DFT results

Task: estimate the GGA-PBEsol result for ordered Sn$_{0.25}$Si$_{0.75}$ (space group P3m1) (in the GeSi$_{3}$ lattice).
Answer: mean distance to the nearest neighbour 2.345 Å and mean distance from the Sn site to its 4 nearest neighbours 2.449 Å

Task: estimate the GGA-PBEsol result for ordered In$_{0.5}$Ga$_{0.5}$N (space group R$\bar{3}$m) (in the ScGaN$_{2}$ lattice).
Answer: mean distance to the nearest neighbour 2.142 Å and mean distance from the In site to its 6 nearest neighbours 2.244 Å

Task: estimate the GGA-PBEsol result for D022 NbPd$_{3}$ (+1.2% shear, axes [001] and [110]).
Answer: mean distance to the nearest neighbour 2.741 Å, shortest distance from Pd to its first shell of neighbours 2.740 Å and longest distance from Pd to its first shell of neighbours 2.791 Å

Task: estimate the GGA-PBEsol result for alpha-magnesium hydride (space group P4$_{2}$/mnm) (+4.5% shear, axes [001] and [100]).
Answer: mean distance to the nearest neighbour 1.926 Å, shortest distance from Mg to its first shell of neighbours 1.926 Å and longest distance from Mg to its first shell of neighbours 1.964 Å